Simulation summary

NiHg₂F₆ (P-3, no. 147) by r2SCAN+U+rVV10 -> density ρ 8.96 g/cc, E_hull (compound itself excluded from the hull) 24 meV/atom
Cu₂Se (P42₁2, no. 90) by DFT (r2SCAN) -> density ρ 6.00 g/cc, E_hull (compound itself excluded from the hull) 39 meV/atom, E_coh per atom 3.56 eV/atom; vs observed: Cu2Se (phase not stated): density 6.75 g/cm³ (303 K), cohesive energy 3.34 eV per atom (heats of formation)
In2GeI8 (C2/m), (110) surface by the study of adsorption in HSE06 (starting from r2SCAN+rVV10's structures) -> E_ads of CO (HSE06) -0.01 eV
Tc₃W₂ (P4₂/mnm, no. 136), dilute Cu impurity by DFT (r2SCAN) -> solution energy of Cu 0.47 eV, ΔH_sol(Cu) at saturation 0.47 eV, ΔV_rel(Cu) -3.5 Å³, ΔH_sol(saturation) − ΔH_sol(elemental reference) 0.00 eV
SnZnS₂Cl₂ (P-3m1, no. 164) by hybrid DFT (HSE06) -> computed minimum direct band gap 2.79 eV, computed band gap with SOC 2.46 eV
Lu2Zn6Th2O6S7 (P-4m2), (100) surface by DFT (r2SCAN) -> VBM depth below vacuum 5.17 eV
MnSiAs₂O₆ (P-1, no. 2), compare: mixture by DFT (LDA) -> DFT-LDA atomic volume 13.72 A^3/atom, LDA formation energy -1.902 eV/atom, largest magnetic moment on any atom from DFT-LDA 3.64 μ_B
RuSr₄O₆ (R-3c, no. 167) by r2SCANh -> atomic volume 14.7 A^3/atom
TaKO₃ (Pm-3m, no. 221) by r2SCAN for the defects, against the other code's G0W0 band edges -> p-type limit of EF − EV(G0W0) 1.13 eV, n-type Fermi-level limit below the G₀W₀ conduction band edge -1.13 eV
BiLaSrTe (P4/mmm, no. 123) by r2SCAN+rVV10 -> magnetic moment per atom 0.00 μB per atom
In₂C₃N₆ (P6₃/mcm, no. 193), Ag interstitial defect by DFT (r2SCAN) (remark: may include the filling of a band) -> interstitial silver binding energy -0.29 eV
HfGeO4 (P2/c) by DFT (r2SCAN) -> formation energy from the elements -2.77 eV/atom